Computed values

We ran HSE06 on r2SCAN geometries on an In atom (bonded to 6 O; 2.71 Å from the defect) at interstitial H (charge +1; as a hydroxyl; nearest metals Zn at 2.4 Å, In at 2.7 Å, In at 2.9 Å, Zn at 2.9 Å and In at 2.9 Å) in amorphous InGaZnO4 (remark: such values missed their lab check, which had only other elements; a learned potential made the glass; includes a lasting rearrangement of the glass) and found that its ¹¹⁵In quadrupolar coupling constant C_Q is -223 MHz.